Computed values

HSE06 run on SrGd11Cu3ZrO24 in P1 (remark: the magnetic order is undecided) finished: magnetic moment per atom = 0.17 μ_B/atom
r²SCAN run on Au2NiAl in P4mm finished: magnetic moment per atom = 0.00 μ_B/atom
HSEsol run on Mg6PtHf5I36 in P321 finished: magnetic moment per atom = 0.00 μ_B/atom
r²SCAN run on Nb5Ge4 in P1 finished: magnetic moment per atom = 0.00 μ_B/atom
r²SCAN+rVV10 run on Rb3Sr2TaO6 in C2/m finished: magnetic moment per atom = 0.00 μ_B/atom
r²SCAN run on Y2NH3 in I-42d finished: magnetic moment per atom = 0.00 μ_B/atom
r²SCAN run on Nb4Mo3Ge in Im-3m finished: magnetic moment per atom = 0.00 μ_B/atom
r²SCAN run on Sm4Ru7Ge6 in Im-3m (remark: 4f moments left out) finished: magnetic moment per atom = 0.00 μ_B/atom
r²SCAN run on Ba2BiO4 in I4/mmm finished: magnetic moment per atom = 0.00 μ_B/atom
r²SCAN run on YNi6Si6 in P4/nbm finished: magnetic moment per atom = 0.00 μ_B/atom
r²SCAN+U+rVV10 run on Cu2Si2O5 in I422 finished: magnetic moment per atom = 0.00 μ_B/atom
r²SCAN+rVV10 run on BaLa2O4 in Fd-3m finished: magnetic moment per atom = 0.00 μ_B/atom
r²SCAN+U run on KCu3Ni3In(P2O7)4 in P2 finished: magnetic moment per atom = 0.00 μ_B/atom
r²SCAN+rVV10 run on Ag2Pt3TiSe6 in P-3m1 finished: magnetic moment per atom = 0.00 μ_B/atom
r²SCAN+rVV10 run on Sb7Te in P3m1 finished: magnetic moment per atom = 0.00 μ_B/atom
r²SCAN+U run on perovskite SmNiO3 in Pnma (remark: 4f moments left out) finished: magnetic moment per atom = 0.20 μ_B/atom